DFT results

Ag<sub>2</sub>Cl<sub>8</sub>CrTl [No. 10]
functional: r²SCAN+U+rVV10 shifted to the HSE06 gap
long-wavelength refractive index: 2.23
optical dielectric constant: 4.96
refractive index at a wavelength of 589 nm: 2.68
double refraction at long wavelengths: 0.318
birefringence Δn at 589 nm: 0.898
E<sub>onset</sub> (direct absorption, α = 1/μm): 1.89 eV